HSE06 on r2SCAN geometries run on amorphous indium zinc oxide with an atomic In:Zn ratio of 5:1, O atom (bonded to 4 In; to 3 In without the defect; 3.66 Å from the defect) at interstitial H (charge -1; as a hydroxyl; nearest metals In at 2.4 Å, In at 2.7 Å, In at 2.8 Å, In at 2.8 Å and Zn at 3.2 Å) (remark: such values missed their lab check; a learned potential made the glass; it may ionize in a larger cell; metals trap two of the electrons, and in HSE06 such forms are almost never as stable as charge +1; includes a lasting rearrangement of the glass) finished: quadrupole coupling C_Q of ¹⁷O = -0.87 MHz
r²SCAN run on amorphous InGaZnO_x (In/Ga/Zn molar ratio 1/4/1), O atom (bonded to 2 In and 2 Ga at 1.97 to 2.17 Å), no defects, quench #4 (remark: such values missed their lab check; a learned potential made the glass; the sign means little, as η is near 1) finished: quadrupole coupling C_Q of ¹⁷O = 1.61 MHz, field-gradient asymmetry η = 1
LAK on r2SCAN geometries run on Ga2O3 in the amorphous state, O atom (bonded to 3 Ga; 3.32 Å from the defect) at an O vacancy with one H 3.0 Å away (charge -1; as H on metal; the missing O was bonded to 3 Ga; the metals nearest to the vacant site are Ga at 1.5 Å, Ga at 1.8 Å, Ga at 2.3 Å, Ga at 3.2 Å and Ga at 3.5 Å) (remark: such values missed their lab check; a learned potential made the glass; metals trap two of the electrons) finished: quadrupole coupling C_Q of ¹⁷O = 5.05 MHz
r²SCAN run on amorphous In-Ga-Zn oxide (In:Ga:Zn = 3:1:2), O atom (bonded to 3 In and 1 Ga; 3.31 Å from the defect) at an O vacancy holding two H (charge 0; as two H on metals; the missing O was bonded to 1 In and 2 Zn; nearest metals Zn at 2.0 Å, In at 2.0 Å, Zn at 2.3 Å, In at 3.2 Å and Ga at 3.5 Å) (remark: such values missed their lab check; a learned potential made the glass) finished: quadrupole coupling C_Q of ¹⁷O = -1.29 MHz, field-gradient asymmetry η = 0.24